| compound | symmetry | system | functional | remark | result | experiment |
|---|---|---|---|---|---|---|
| HfGa₃ | Fmmm, orthorhombic | - | DFT (LDA) | - | reflectance at 589 nm 55.78 %; refractive index at 589 nm 5.391; extinction coefficient at 589 nm 2.814; refractive index at 193 nm 1.086; extinction coefficient at 193 nm 2.752 | - |
| Rh₄Ag₅ | I4/mmm, tetragonal | - | DFT (r2SCAN) | - | reflectance at 589 nm 67.76 %; refractive index at 589 nm 2.836; extinction coefficient at 193 nm 1.547 | - |
| cubic barium tin oxide | - | - | hybrid DFT (HSE06) | - | reflectance at 589 nm 11.49 %; refractive index at 589 nm 2.026; extinction coefficient at 589 nm 0.000; refractive index at 193 nm 2.296; extinction coefficient at 193 nm 0.181 | refractive index 2.35 (cubic perovskite, single crystal, at 355 nm) |
| Au3Ag | Pmm2 | neutral Au-on-Ag antisite, 32-atom cell | DFT (r2SCAN) | - | reflectance at 589 nm 78.92 %; refractive index at 589 nm 0.646; extinction coefficient at 589 nm 3.090; refractive index at 193 nm 1.379; extinction coefficient at 193 nm 1.330 | - |
| ScHf2B6 | P-31m | W substituting for Hf, 1 in 12 | DFT (r2SCAN) | doubtful | reflectance at 589 nm 45.93 %; extinction coefficient at 589 nm 2.266 | - |
| HfZrTi2Pd4Cu4Al4 | I-42m | - | DFT (r2SCAN) | - | reflectance at 589 nm 46.13 %; refractive index at 589 nm 2.922; extinction coefficient at 589 nm 2.513; refractive index at 193 nm 1.426; extinction coefficient at 193 nm 2.541 | - |
| Pd₂GaS₃ | Cm, monoclinic | - | DFT (PBEsol) | - | reflectance at 589 nm 45.24 %; refractive index at 589 nm 2.671; extinction coefficient at 589 nm 2.456; refractive index at 193 nm 1.973; extinction coefficient at 193 nm 1.833 | - |
| Zr4Se3S | C2 | - | DFT (r2SCAN) | - | reflectance at 589 nm 47.41 %; refractive index at 589 nm 3.313; extinction coefficient at 589 nm 2.568; refractive index at 193 nm 2.533; extinction coefficient at 193 nm 2.108 | - |
| Sn2GeSi2C | Cm | - | DFT (PBEsol) | - | reflectance at 589 nm 44.30 %; refractive index at 589 nm 4.359; extinction coefficient at 589 nm 1.608; refractive index at 193 nm 0.910; extinction coefficient at 193 nm 2.552 | - |
| CeNi₂Ge₂ | I4/mmm, tetragonal | cobalt substitutional on nickel (Co(Ni)), dopant: Co, 25% | SCAN+rVV10 | doubtful | reflectance at 589 nm 44.30 %; refractive index at 589 nm 2.519; extinction coefficient at 589 nm 2.389; refractive index at 193 nm 1.875; extinction coefficient at 193 nm 2.350 | - |
| HfAu₄Zn₃ | Cmmm, orthorhombic | - | DFT (PBEsol) | - | reflectance at 589 nm 68.39 %; refractive index at 589 nm 2.013; extinction coefficient at 589 nm 4.049; refractive index at 193 nm 1.248; extinction coefficient at 193 nm 1.719 | - |
| In₂AlPSbAs | Pm, monoclinic | - | rev-vdW-DF2 | - | reflectance at 589 nm 39.87 %; refractive index at 589 nm 4.077; extinction coefficient at 589 nm 1.160; refractive index at 193 nm 0.912; extinction coefficient at 193 nm 2.276 | - |
| GdCu4In | F-43m | - | DFT (r2SCAN) | - | reflectance at 589 nm 72.68 %; refractive index at 589 nm 3.361; extinction coefficient at 589 nm 5.495; refractive index at 193 nm 0.905; extinction coefficient at 193 nm 2.126 | - |
| Ta₂NbMoB₄ | Amm2, orthorhombic | neutral boron-site vacancy (V(B)) (site 1 of 3), supercell size: 24 atoms | BEEF-vdW | - | reflectance at 589 nm 56.27 %; refractive index at 589 nm 3.439; extinction coefficient at 589 nm 3.429; refractive index at 193 nm 1.886; extinction coefficient at 193 nm 2.382 | - |
| ordered Cd₀.₇₅Hg₀.₂₅O | Pmmm, orthorhombic | - | r2SCAN+D3(BJ) | - | reflectance at 589 nm 23.39 %; refractive index at 589 nm 2.760; extinction coefficient at 589 nm 0.524; refractive index at 193 nm 1.846; extinction coefficient at 193 nm 0.949 | - |
| In₂Ga₂ZnCuO₈ | Pm, monoclinic | - | DFT (PBEsol) | - | reflectance at 589 nm 14.94 %; refractive index at 589 nm 2.230; extinction coefficient at 589 nm 0.230; refractive index at 193 nm 2.118; extinction coefficient at 193 nm 0.641 | - |